Computed values

When HfV2H4 in I41/a, #88 is calculated with derived from the RPA on formation and cohesion (on r²SCAN's orbitals), the E_form(RPA) normalised by the number of H atoms is -0.475 eV.